Crystal  Space group  Theory  Resistivity times mean free path along worst axis [×10⁻¹⁶ Ω m²]  Spin polarisation of current [%]
La2Y6Sc  P-6m2  DFT-r2SCAN  173  1